{"formula": "gaseous SiH3(OSiMe3)", "case": "name: (trimethylsiloxy)silane", "xc": "CCSD(T)//ωB97X-D3(BJ)", "remark": "not checked against measurements", "IE_v [eV]": 10.44, "adiabatic ionization potential [eV]": 9.42}
{"formula": "the gas-phase ion-pair formation e⁻ + AuMe(CO) → AuMe⁻ + CO⁺ + e⁻", "xc": "CCSD(T)//ωB97X-D3(BJ)", "remark": "not checked against measurements", "thermodynamic threshold (T = 0 K) [eV]": 14.76}
{"formula": "TaN", "sg": "P-6m2", "case": "dissolved Ru, rich limits set by the pure elements or spontaneous vacancies, ignoring other compounds", "xc": "PBEsol on r2SCAN geometries", "remark": "the same calculation in r2SCAN missed its lab check; may not be converged with the cell's size; this route is in doubt", "activation energy for N-vacancy-mediated diffusion at equilibrium under Ta-rich conditions, referenced to the most stable site [eV]": 8.44, "equilibrium Ea for N-vacancy-assisted diffusion from the ground-state site, N-rich [eV]": 16.45}
{"formula": "Si(100)-(2×1), with one F on each dimer atom", "case": "C atom (bonded to H and 2 C; one of 3 alike) of intact adsorbed pyridine, coverage 0.85 per nm²", "xc": "r2SCAN on r2SCAN+rVV10 geometries", "remark": "at best metastable, as a reacted form is lower; less sure, as electrons probably drifted into a level that the hole pulls down", "final-state Bader charge of C, including the core-hole charge [e]": -1.23, "change in adsorbate Bader electron population from the ground state to the core-hole state (overestimates electron transfer)": 0.29}
{"formula": "NH2/H-terminated AlN(10-10) (one NH2 on each surface Al, one H on each surface N)", "case": "band of the antisymmetric N-H stretch of weakly hydrogen-bonded NH2 bonded to Al and Hf (one mode per cell) at the reacting site after the step N-H* + Hf(NMe2)4 → N-Hf(NMe2)3* + HNMe2, in-plane cell area of 0.9 nm²", "xc": "GGA-PBEsol", "remark": "not checked against measurements; the product may have lower forms", "infrared intensity per cell for polarization perpendicular to the surface [km/mol]": 2.7}
{"formula": "monoclinic hafnia", "sg": "P2_1/c", "case": "point defect V_O, charge -1, spin 1/2, on the O site with 4 Hf at a mean 2.20 Å, about C1 symmetry, nucleus: Hf with 6 O at 2.09 to 2.21 Å, 3.26 Å from the atom with the most spin", "xc": "HSE", "net spin within the atom's Voronoi cell [electrons]": 0.202, "PAW-sphere s spin population of the atom [electrons]": 0.001, "p-projected spin magnetization within the atom's PAW sphere [electrons]": 0.003, "atomic d spin population ρd (PAW sphere) [electrons]": 0.141}
{"formula": "initially bare CoSi2(111), ending in a Si-Co-Si trilayer, after adsorbing 16.4 H per nm²", "case": "removal of one surface atom as SiH4(g), surface area of 1.10 nm² per cell", "xc": "rev-vdW-DF2//r2SCAN+rVV10", "remark": "not checked against measurements; an upper bound", "removal energy of the most easily removed site found, with surface species providing any ligands [eV]": 1.65}
{"formula": "RuB2-type osmium diboride", "case": "crystal structure from r2SCAN, cell edges a, c, b in order of increasing length", "xc": "r2SCAN + Boltzmann transport with a constant relaxation time", "remark": "this method missed its lab check on Hall coefficients for a constant mean free path; the mean Hall coefficient's sign depends on the scattering that is assumed", "ordinary low-field Hall coefficient RH for B ∥ a at 295 K (negative for electrons) [×10⁻¹⁰ m³/C]": 0.607, "ordinary RH (B ∥ b, B → 0, 295 K) [×10⁻¹⁰ m³/C]": 0.489, "weak-field ordinary Hall constant at 295 K for a c-axis field (positive if hole-like) [×10⁻¹⁰ m³/C]": 3.56, "directionally averaged low-field Hall coefficient R0 at T = 295 K [×10⁻¹⁰ m³/C]": 1.55}